- Q³ α-cristobalite SiO2(101) surface (4.9 SiOH nm⁻²), band of the O-H stretch of hydrogen-bonded OH bonded to Ru and Si (one mode per cell) at the reacting site after the step O-Ru(C5H5)(CO)2* + H2O → O-Ru(OH)(CO)2* + CpH (earlier: RuCpEt(CO)2 binds at O-H and loses Et as C2H6), 1.6 nm² supercell: PBEsol (remark: not checked against measurements; the product may have lower forms) absolute IR intensity A per cell (E-field perpendicular to the surface) 74 km/mol
- NH2/H-terminated Si(100)-(2×1) (one of each per dimer, all NH2 on the same side of the dimer row), band of the rock of NH2 bonded to Si (2 modes per cell) at the reacting site after the step N-H* + HfCl4 → N-HfCl3* + HCl, 1.2 nm² supercell: rev-vdW-DF2 (remark: not checked against measurements; the product may have lower forms) absolute IR intensity A per cell (E-field perpendicular to the surface) 0.4 km/mol
- Ge(100)-(2×1), with one I on each dimer atom, etch step (*Ge)2(*GeI)GeI + Br(g) → (*Ge)2GeIBr + *GeI• (Br• breaking the Ge-Ge dimer bond), 1.28 nm² cell: RPBE//r2SCAN+rVV10 (remark: r2SCAN+rVV10 missed its lab check on barriers; its electronic state is in doubt; semilocal DFT tends to lower or remove radicals' barriers; the etchant has already bound at the start; the saddle may be that of another motion; without the halogen atom's spin-orbit coupling) energy of the TS referenced to the separated reactants 0.29 eV
- monoclinic (P21/c) Hf0.75Zr0.25O2 with Al on 6.25% of the cation sites and compensating vacancies on 1.56% of the O sites, stress-free, one quasi-random Hf23Zr7Al2O63 cell: r2SCAN+rVV10 density ρ 8.809 g/cc, effective frequency of the polar lattice vibrations 347 cm⁻¹
- rock salt GaN with Be on 8.33% of the cation sites and Hf on 8.33% of the cation sites, stress-free, one quasi-random Ga40Be4Hf4N48 cell: PBEsol (remark: the same calculation in r2SCAN+rVV10 missed its lab check) relative energy with respect to the wurtzite phase 672.6 meV per formula unit
- single Si vacancy in the near-interface region of Al2O3 on (001)-oriented Si, 1.8 Å into the Si from interface 2, the lower (001) face of Si against Al2O3, at a site bonded to 4 Si, Fermi level at the VBM of Si, against Si: HISS (remark: one site in one model; includes a wider rearrangement of the stack; not checked against measurements) formation energy for a defect charge of +1 2.51 eV
- 4H-silicon carbide, Ca incorporated on the Si sublattice, 4H polytype, charge +1, spin 3/2, on the quasi-cubic site of Si, about Cs symmetry, nucleus: Si with 4 C at 1.83 to 1.89 Å, 3.85 Å from the atom with the most spin, mean of 4 alike: DD-PBE0 on HSE06 geometries (remark: a state with opposed spins is lower; the ground state is unsure) site spin magnetisation (Voronoi-cell integration) 0.004 electrons
- pristine (110) facet of Ta, ordered monolayer of the phosphonic acid C6H7O3P (R-PO(OH)2 → RPO3* + H2, R = phenyl), coverage 3.72 molecules nm⁻², 2 per surface cell: rev-vdW-DF2 (remark: this kind of calculation missed its lab check) height of the monolayer's topmost atom above that of the uncoated surface, excluding hydrogen atoms 6.8 Å
- V2AlC [P63/mmc], MAX-phase structure, in tension along [0001], other stresses relaxed: r²SCAN E (small strain) 294 GPa
- hexagonal boron nitride, O-O pair (O_N–O_N), at the measured lattice, charge -1, spin 1/2, about C1 symmetry, nucleus: O with 2 B at 1.40 to 1.41 Å, part of the defect, 1.41 Å from the atom with the most spin: HSE06 Np↑ − Np↓ in the atom's PAW sphere 0.059 electrons
- SiH3* on I-precovered Mo(110), 6.2 I nm⁻², 1.12 nm² surface supercell: RPBE//rev-vdW-DF2 (remark: the same calculation in rev-vdW-DF2 missed its lab check on clean surfaces; an adsorbed state may be short-lived) formation energy relative to SiH4(g) and H2(g) 0.01 eV, adsorption energy penalty vs. the clean surface (positive = weaker binding) 1.61 eV
- reaction Ni(CH2CHCH2)(Cp)* → Ni(Cp)* + CH2CHCH2* on Al/Ni-terminated NiAl(110) precovered with 22.4 Ni per nm², 0.94 nm² surface supercell: RPBE//rev-vdW-DF2 (remark: the surface itself rearranges; the layer rearranges into a higher form than its reference, and a lower one may exist; only an estimate, as no saddle converged; it binds differently on the clean surface; the clean surface's value is doubtful) change in transition-state energy from the clean surface, with both energies relative to the gas -3.20 eV
- wet-etch step in which aqueous NH2O⁻ cleaves the SiC or SiCO model cluster Si(OH)2F-CH2SiH3 at the Si-C bond, 3 additional explicit waters, etchant concentration 1 mol/L, associative mechanism, alternative to the lowest-energy path located: ωB97M-V/C-PCM//B3LYP-D4 (remark: this method missed its lab check) activation free energy at 25 °C (largest rise from the reactants or any earlier minimum) 137.8 kJ mol⁻¹
- bare α-Al2O3(1-102), ordered monolayer of the carboxylic acid C7H6O2 (R-COOH → RCOO* + H*, R = phenyl, H* on a surface anion): rev-vdW-DF2 (remark: not checked against measurements; a small difference, which magnifies errors) ΔE per added molecule (2.74 → 4.11 molecules/nm², ΔE < 0 favorable) -3.5 eV
- TiC [Fm-3m], Cr migration by the interstitial mechanism: r²SCAN (remark: not checked against measurements) Em (3D) 0.88 eV, transition-state solution energy of Cr, highest saddle, vs. elemental bulk Cr 7.59 eV
- amorphous In-Zn-O with In:Zn = 1:1, Zn atom (neighbours O at 2.08, 2.09, 2.10 and 2.20 Å; H at 1.70 Å; nearest metal Zn at 2.82 Å; 1.7 Å from the defect) at interstitial H (charge -1; as H on metal; nearest metals Zn at 1.7 Å, Zn at 1.8 Å, Zn at 2.8 Å, Zn at 3.1 Å and In at 3.5 Å): r²SCAN (remark: such values missed their lab check; a learned potential made the glass; usually not the lowest form at this charge) ⁶⁷Zn quadrupolar coupling constant C_Q 9.1 MHz, EFG tensor asymmetry 0.46
- H_i defect in amorphous In-Ga-Zn oxide, cation ratio In:Ga:Zn = 2:2:1, model 2 (168 atoms/cell), Fermi level at EC, reservoir ½H2: DD-PBE0 (remark: a learned potential made the glass; not checked against measurements) formation energy at the most stable site in charge state -1 (hydride only at charge -1) -0.23 eV
- hydroxylated m-HfO2(-111) with 2.3 terminal OH, 2.3 bridging OH and 2.3 H2O per nm², reaction O-H* + HfCl4 → O-HfCl3* + HCl (first ligand exchange), 1.31 nm² surface cell: HSE06-D3(BJ)//r2SCAN+rVV10 (remark: r2SCAN+rVV10 missed its lab check on barriers; a higher saddle may lie on the way; other bonds change too; the products lie above the transition state; the saddle covers only part of the step; the saddle may be that of another motion) activation energy Ea measured from the adsorbed state 0.69 eV, E(TS) − E(separated reactants) -2.31 eV
- β-Si3N4(0001) with 6.0 NH2 and 6.0 NH per nm², C atom (in a molecule with no bond to the surface; bonded to 2 H, O and C; one of 4 alike) of intact adsorbed Si(OEt)4, coverage 0.67 per nm²: HSE06 ΔSCF on r2SCAN+rVV10 geometries (remark: its lab check passed, but had no case like this) C 1s core-level binding energy (CLBE, from the surface's pre-adsorption vacuum level, aligned to one measured peak) 291.07 eV
- amorphous In-Ga-Zn oxide (In:Ga:Zn = 3:2:1), O atom (bonded to 2 In and 1 Ga; 2.75 Å from the defect) at an O vacancy (charge +2; the missing O was bonded to 1 In and 2 Ga; nearest metals Ga at 1.7 Å, In at 2.4 Å, Ga at 2.9 Å, Ga at 3.0 Å and In at 3.4 Å): HSE06 on r2SCAN geometries (remark: such values missed their lab check; a learned potential made the glass; includes a lasting rearrangement of the glass; the sign means little, as η is near 1) ¹⁷O quadrupole coupling constant (C_Q) 3.17 MHz
- Zn2SnO4 (P4122) doped to 1.5×10²¹ cm⁻³ with Ti on the Zn sublattice (6.25% of sites), periodic supercell, dopant charge state q = 0, site next to 6 O, undoped r2SCAN cell parameters, site point group 2, SOC not included: LAK on r2SCAN geometries (remark: not checked against measurements) penetration of the Fermi level into the rigid conduction band of the undoped host filled with as many electrons 1.361 eV, DOS(EF) of the pristine host under equivalent rigid-band electron doping 2.2e+21 per eV per cm³
- pristine (10-10) facet of Ru, ordered monolayer of the phosphonic acid C4H11O3P (R-PO(OH)2 → RPO3H* + ½ H2, R = butyl), coverage 3.49 molecules nm⁻², 2 per surface cell: rev-vdW-DF2 (remark: this kind of calculation missed its lab check; such changes were mostly too negative) change in work function after coating (Δφ) -1.39 eV
- interstitial O near the interface of Hf0.5Zr0.5O2/SiO2 on Si(001), 0.7 Å into the amorphous SiO2 from interface 2, the first interface of SiO2 with Hf0.5Zr0.5O2, bonded to 1 Hf + 2 Zr at charge 0, bonded to 1 Hf + 2 Si at charge -2: HSE06 (remark: one site in one model; shallow levels aren't counted; its depth differs with its charge) stable charge state throughout the Si band gap -2 e
- Ba-doped monoclinic Hf0.25Zr0.75O2 (P21/c) with Ba on 3.12% of cation sites and charge-compensating vacancies on 1.56% of O sites, 0 GPa, Zr24Hf7BaO63 quasirandom supercell, single configuration: HSE06 on r2SCAN+rVV10 geometries (remark: not checked against measurements) top of the occupied states relative to that of the polar Pca2_1 phase, anion-aligned 0.01 eV, CBM relative to the polar Pca21 phase's CBM, anion-aligned 0.00 eV